Calculated properties

| compound | space group | functional | result |
|---|---|---|---|
| CaCrP$_{2}$O$_{7}$ | P$\bar{1}$ | r2SCAN+U | thermal expansion coefficient along the a axis at 300 K 9.7 ppm/K; b-axis CTE at 300 K 3.0 ppm/K; c-axis CTE at 300 K 16.5 ppm/K |
| Ca$_{6}$N$_{2}$Se$_{3}$ | R$\bar{3}$c | DFT (r2SCAN) | electron Fröhlich parameter α$_{e}$ 1.19; polaron binding energy for electrons 50 meV; polaronic electron mass 0.36 mₑ; hole Fröhlich parameter α$_{h}$ 2.05; E$_{b}$ (hole polaron) 86 meV; hole polaron effective mass 1.2 mₑ |